Computed values

gaseous SiMe(CF3), name: methyl(trifluoromethyl)silicon / ωB97M-V//ωB97X-D3(BJ) / energy of the relaxed cation relative to the cation at the neutral geometry -0.48 eV / anion relaxation energy (E<sub>relaxed</sub> − E<sub>neutral</sub> geometry) -0.17 eV
pristine TiN(100), inhibitor layer of imidazole (bound by imidazole → C3H3N2* + ½ H2), 1.78 nm² cell, 0.6 molecules per nm² / r2SCAN+rVV10 / average nitrogen–titanium distance for the bonds that attach the adsorbate to the surface 2.25 Å / mean net Bader charge of the largest adsorbed fragment per molecule -0.74 e / shift in the slab cell's dipole moment on inhibitor coverage, relative to the uninhibited surface (positive end towards vacuum counted as positive) -0.53 e Å